Computed values

Q: What does r2SCAN+rVV10//rev-vdW-DF2 give for Ru(cymene)(chd) adsorbed on Ru(0001) precovered with 5.7 NH per nm² (1.59 nm² cell, chd: 1,3-cyclohexadiene, cymene: p-cymene) (remark: the same calculation in rev-vdW-DF2 missed its lab check on clean surfaces; it binds differently on the clean surface)?
A: The adsorption energy difference from the bare surface (positive if weaker) is 0.96 eV.

Q: What does RPBE//rev-vdW-DF2 give for H2 adsorbed on Mo(110) with a precoverage of 2.9 (CH3)3CN nm⁻² (surface cell area 1.75 nm²) (remark: the same calculation in rev-vdW-DF2 missed its lab check on clean surfaces; an adsorbed state may be short-lived; it may split as it lands; the clean surface's cell may differ in width)?
A: The adsorption energy difference from the bare surface (positive if weaker) is 0.14 eV.

Q: What does optB88-vdW//rev-vdW-DF2 give for HCO adsorbed on Rh(111) precovered with 6.0 CO per nm² (1.01 nm² cell) (remark: the same calculation in rev-vdW-DF2 missed its lab check on clean surfaces; an adsorbed state may be short-lived)?
A: The adsorption energy difference from the bare surface (positive if weaker) is -0.03 eV.

Task: estimate the RPBE//rev-vdW-DF2 result for atomic O adsorbed on Ir(111) precovered with 1.9 (MeCp) per nm² (1.61 nm² cell) (remark: the same calculation in rev-vdW-DF2 missed its lab check on clean surfaces; the clean surface's cell may differ in width).
Answer: adsorption energy difference from the bare surface (positive if weaker) 0.11 eV

Q: What does r2SCAN+rVV10//rev-vdW-DF2 give for Al(CH3CH(CH2)CH3)3 adsorbed on Al-terminated θ-CuAl2(001) precovered with 2.7 CH3CH(CH2)CH3 per nm² (surface cell area 1.83 nm²) (remark: the same calculation in rev-vdW-DF2 missed its lab check on clean surfaces; the layer rearranges into a higher form than its reference, and a lower one may exist; it may split as it lands; an adsorbed state may be short-lived; the search may have missed a lower arrangement of the layer)?
A: The adsorption energy difference from the bare surface (positive if weaker) is -0.11 eV.

Task: estimate the r2SCAN+rVV10//rev-vdW-DF2 result for Al(N(CH3)2)3 adsorbed on Al/Rh-terminated RhAl(110) precovered with 12.4 F per nm² (surface cell area 1.77 nm²) (remark: the same calculation in rev-vdW-DF2 missed its lab check on clean surfaces; the surface itself rearranges; the layer rearranges into a higher form than its reference, and a lower one may exist; an adsorbed state may be short-lived; the layer has a lower arrangement that the search missed; may include a further rebuilding of the surface; it binds differently on the clean surface).
Answer: adsorption energy difference from the bare surface (positive if weaker) -0.05 eV

Task: estimate the RPBE//rev-vdW-DF2 result for Al(CH3)2Cl adsorbed on the CO-precovered (8.5 nm⁻²), Al/Ni-terminated NiAl(110) surface (surface cell area 0.94 nm²) (remark: the same calculation in rev-vdW-DF2 missed its lab check on clean surfaces; it binds differently on the clean surface).
Answer: adsorption energy difference from the bare surface (positive if weaker) 1.20 eV

Task: estimate the r2SCAN+rVV10//rev-vdW-DF2 result for atomic H adsorbed on Ni/Si-terminated NiSi(111) precovered with 2.6 H per nm² (surface cell area 1.54 nm²) (remark: the same calculation in rev-vdW-DF2 missed its lab check on clean surfaces; the layer rearranges into a higher form than its reference, and a lower one may exist; the clean surface's cell may differ in width).
Answer: adsorption energy difference from the bare surface (positive if weaker) 0.43 eV

Q: What does RPBE//rev-vdW-DF2 give for MoOCl3 adsorbed on (112)-oriented, Si-terminated tetragonal MoSi2 after prior adsorption of 12.1 O atoms/nm² (surface cell area 1.24 nm²) (remark: the same calculation in rev-vdW-DF2 missed its lab check on clean surfaces; the surface itself rearranges; it may split as it lands; an adsorbed state may be short-lived; the layer has a lower arrangement that the search missed; may include a further rebuilding of the surface; it binds differently on the clean surface)?
A: The adsorption energy difference from the bare surface (positive if weaker) is 1.81 eV.